First-principles data

zinc-blende aluminum arsenide, hydrogen–vacancy complex (H$_\text{i}$–Vac$_\text{Al}$), charge 0, C3v symmetry; RPBE at r2SCAN's lattice (remark: the ground state's spin is unsure); H–As bond length at the defect (64-site supercell, single k-point): 1.528 Å
zinc-blende GaAs (F-43m), As on Ga's site next to interstitial H, charge +1, C3v symmetry; r2SCAN; H–As bond length at the defect (64-site supercell, single k-point): 1.532 Å; total spin magnetic moment: 0 Bohr magnetons
c-boron arsenide, hydrogen–arsenic complex (H$_\text{i}$–As$_\text{B}$), charge 0, C3v symmetry; HSE06 at r2SCAN's lattice; H–As bond length at the defect (64-site supercell, single k-point): 1.588 Å